Simulation summary

formula, symmetry, case, functional, remark, result
monoclinic K3YNp2S6, C2/m, -, r2SCAN+rVV10, -, calculated electronic band gap E_g with SOC included 0.43 eV
tetragonal Co8Ge, I4/mmm, -, r2SCAN with spin–orbit coupling, -, magnetocrystalline anisotropy constant -0.39 MJ/m³; magnetic anisotropy energy (MAE) -0.031 meV per magnetic atom
ZrSiO4, I41/amd, La on Zr's site next to La on Zr's site, HSE06, -, complex binding energy for neutral defects (energy released on pairing) 0.41 eV
monoclinic Ba2ZnBiAs, P21/m, -, r2SCAN with spin–orbit coupling, "The undoped crystal's own electrons and holes change the coefficient by 10 μV/K or more up to 10¹⁸ per cm³ at 600 K and up to 10¹⁹ at 900 K, and the second set's often at heavier doping and lower temperature too. Those values hang on the gap, and on giving electrons and holes the same relaxation time. r2SCAN usually makes a gap too narrow. HSE06 gives these bands a gap of 0.57 eV", undoped Seebeck coefficient along the third-best conducting direction at 300 K 31 uV/K
tetragonal AgCuAl2S4, I-42m, "neutral aluminum vacancy (VAl), under aluminum-rich conditions", r2SCAN, ends as Cu on Al's site beside a vacancy of Cu, defect formation energy 3.9 eV
Ba3Ir4Sn4, I-43m, -, r2SCAN, -, Ir-site V_zz -2.00 ×10²¹ V/m²; EFG asymmetry parameter η at the Ir site 0.00
BaSr5, C2/m, -, r2SCAN, -, distance between nearest strontium atoms 4.17 Å; Ba–Sr nearest-neighbor distance 4.21 Å
tetragonal Mn2RhAuN, P4/mmm, -, r2SCAN with spin–orbit coupling, -, magnetocrystalline anisotropy constant -0.26 MJ/m³; magnetic anisotropy energy (MAE) -0.052 meV per magnetic atom
tetragonal Li2CN2, I4/mmm, vanadium substituting for lithium, DD-RSH-CAM, -, (1+/0) thermodynamic transition level below the conduction band edge 1.74 eV
rhombohedral Ba3NiO4, R-3, -, HSE06, -, maximum magnitude of the atomic-sphere moment μ(Ni) 1.50 μ_B; maximum magnitude of the atomic-sphere moment μ(O) 0.13 μ_B
"In–Ga–Zn–O glass (14.3 at.% In, 14.3 at.% Ga, 14.3 at.% Zn and 57.1 at.% O)", -, "substitutional molybdenum impurity at the indium site (MoIn), site-averaged", HSE06, this method missed its lab check; a learned potential made the glass; only 2 of 6 sites gave a value, "vertical charge transition level above the VBM, charge +3 to +2 2.38 eV; +3 → +2 charge transition level below the conduction band bottom, atoms fixed in the relaxed structure of charge state +3 0.22 eV"
Ge0.875Rh0.125Se, Pnma, substitutionally disordered alloy, r2SCAN+rVV10, "The cell didn't keep the structure that is given, since its layers have bonded to each other (one Rh-Se contact between them has closed from 3.13 to 2.43 Å), so its values are those of a distorted form", V/N 22 Å^3/atom
monoclinic Ca2CuAu, P21/m, Au-197 Mossbauer data, r2SCAN, -, quadrupole splitting (QS) at the Au site 1.74 mm/s; Au-site V_zz 15.1 ×10²¹ V/m²; EFG asymmetry parameter η at the Au site 0.71
triclinic Li4RhO4, P-1, -, r2SCAN, -, Curie point temperature 12 K; mean-field transition temperature T_MF 63 K; Θ_CW 63 K; spin wave (SW) bandwidth W_SW 77 meV; spin-wave stiffness constant D 13 meV Å²; A_exch 0.06 pJ/m
hexagonal LaSeF, P63/mmc, -, r2SCAN with spin–orbit coupling, -, intrinsic electrical conductivity in the a direction divided by the relaxation time at 900 K 1.7e-05 ×10¹⁸ per Ω m s; undoped electrical conductivity over relaxation time along the c axis at 900 K 2.3e-05 ×10¹⁸ per Ω m s
Fe6Rh5Pd, Immm, -, r2SCAN with spin–orbit coupling, -, local orbital moment on Pd for spin quantisation along the c axis 0.030 μ_B; μ_orb of Pd (spins ∥ b) 0.027 μ_B
monoclinic V2O5, C2/m, "niobium substituting for vanadium (Nb_V), chemical potentials set by the host's decomposition products", r2SCAN+rVV10 with HSE06 band edges, -, defect formation energy E^f for a mid-gap Fermi level 0.72 eV
orthorhombic Fe3Pd3Pt2, Pmmm, -, r2SCAN with spin–orbit coupling, -, local orbital moment on Pt for spin quantisation along the c axis 0.119 μ_B; μ_orb of Pt (spins ∥ b) 0.103 μ_B
YNi11Si, C2/m, -, r2SCAN with spin–orbit coupling, -, Y orbital moment for magnetization along [101] -0.005 μ_B
orthorhombic Hf2Co2Al, Immm, -, r2SCAN with spin–orbit coupling, -, magnetocrystalline anisotropy constant 0.023 MJ/m³; magnetic anisotropy energy (MAE) 0.0054 meV per magnetic atom
tetragonal ScRhAuZn, I-4m2, -, r2SCAN, -, Au-site V_zz 14.6 ×10²¹ V/m²; EFG asymmetry parameter η at the Au site 0.00; magnitude of the Au quadrupole coupling constant 193 MHz; highest Au NQR frequency 96.5 MHz
Zr2Pd3Au2, C2/m, 197Au Mössbauer spectrum, r2SCAN, -, quadrupole splitting (QS) at the Au site 0.68 mm/s; Au-site V_zz 5.62 ×10²¹ V/m²; EFG asymmetry parameter η at the Au site 0.93
monoclinic Al2Ge2O7, C2/c, "aluminum-on-germanium antisite (AlGe), in the growth limit that most favours this defect", r2SCAN with HSE06 band edges, -, defect formation energy E^f for a mid-gap Fermi level 0.93 eV
monoclinic Rb2HgMnBr6, C2/m, -, r2SCAN+U+rVV10, -, Hg-site V_zz 13.3 ×10²¹ V/m²; EFG asymmetry parameter η at the Hg site 0.20
rhombohedral Ca7NiIr2O12, R32, -, r2SCAN+U, -, calculated electronic band gap E_g with SOC included 0.28 eV
rhombohedral V3Cr3Ga2, R32, -, r2SCAN with spin–orbit coupling, -, local orbital moment on Cr for spin quantisation along the c axis -0.011 μ_B; μ_orb of Cr (spins ∥ a) -0.010 μ_B
monoclinic Fe2P2O7, P21/c, absolute temperature 300 K, r2SCAN+U, -, 4ph percentage of the scattering rate of heat-carrying modes 18; 100 × κ_C/(κ_P + κ_C) 26
film of Ba0.9Mg0.1O on gallium nitride, -, -, r2SCAN, a learned potential made the glass, insulator density 5.162 g/cm^3; optical permittivity of the dielectric 3.687
cubic Sr2P7Br, P213, -, r2SCAN, -, root-mean-square displacement of Sr along one axis at 0 K 0.055 Å; root-mean-square displacement of P along one axis at 0 K 0.054 Å; root-mean-square displacement of Br along one axis at 0 K 0.064 Å
rhombohedral Mg2IrAl3, R-3m, -, r2SCAN, -, Ir-site V_zz -6.01 ×10²¹ V/m²; EFG asymmetry parameter η at the Ir site 0.00
triclinic CsPt(SO4)2, P-1, -, r2SCAN, -, root-mean-square displacement of Cs along one axis at 298 K 0.146 Å; root-mean-square displacement of Pt along one axis at 298 K 0.109 Å; root-mean-square displacement of S along one axis at 298 K 0.119 Å; root-mean-square displacement of O along one axis at 298 K 0.143 Å
C49 zirconium disilicide (010) on top of trigonal neodymium oxyselenide (01-11), -, -, r2SCAN+rVV10, this method failed a lab check: work of separation, work of separation (WoS) 1.11 J/m2